DFT results

| formula | space group | case | method | remark | result |
|---|---|---|---|---|---|
| InGaBAs3 | Cm | - | r²SCAN+rVV10 | - | theoretical band gap 0.45 eV |
| Te2O2I7Br | P1, no. 1 | - | rVV10 | doubtful | mean electron effective mass 0.51 electron masses |
| TiMoSSe3 | P3m1, no. 156 | -0.8% biaxial strain parallel to (0001) | HSE06+D3(BJ) | - | volume 18.8 Å³ per atom |
| K2NaInBr4 | P2/m, no. 10 | - | DFT-PBEsol | doubtful | hole mass (harmonic mean over directions) 1.101 m_e |
| Ti6HfNb2In3 | Cmmm | +2.4% biaxial strain in the (001) plane, other dimensions held | DFT-r2SCAN | - | mean distance to the nearest neighbour 2.878 Å; shortest distance from Ti to its first shell of neighbours 2.827 Å; longest distance from Ti to its first shell of neighbours 3.560 Å |
| Cu2ScInW4O16 | C2, no. 5 | - | SevenNet-0+D3(BJ) (machine-learned potential) | - | bulk modulus 126 GPa |
| Ga4Al4TeSe7 | P3m1, no. 156 | +1% axial strain in the [11-20] direction | rVV10 | - | theoretical band gap 0.60 eV |
| Co2CrS4 | P-42m | - | DFT (LDA) | doubtful: it relaxed to a cell whose proportions differ from the given one's by over 8% | volume 17.0 Å³ per atom |
| CdMg3S2Te2 | Pm, no. 6 | - | DFT (LDA) | - | mean electron effective mass 0.18 electron masses |
| Mg5S4Se | I4/mmm, no. 139 | - | BEEF-vdW | - | volume 18.6 Å³ per atom |
| CsAg2RhF6 | R-3, no. 148 | +1.6% axial strain in the [11-20] direction | rev-vdW-DF2 | - | theoretical band gap 1.48 eV |
| ZrMoV4 | F-43m, no. 216 | - | DFT-r2SCAN | doubtful | resistivity at 300 K 130.7 μΩ cm |
| Al4N3P | Pm, no. 6 | - | TASK | - | mean electron effective mass 0.29 electron masses |
| YAgF4 | P4/mmm, no. 123 | lattice parameters set to LaAgF4 values | TASK | - | onset of strong absorption (10 per μm) 7.716 eV; reflectance at 589 nm 3.332 %; refractive index at 589 nm 1.447; extinction coefficient at 589 nm 0.000; refractive index at 193 nm 1.591; extinction coefficient at 193 nm 0.022 |
| CdPbF6 | R-3 | - | TPSS | - | formation energy -1.86 eV per atom |
| Y2CrN | R-3m, no. 166 | - | SevenNet-l3i5 (machine-learned potential) | - | lowest optical phonon at the zone centre (negative if imaginary) 104.2 cm⁻¹ |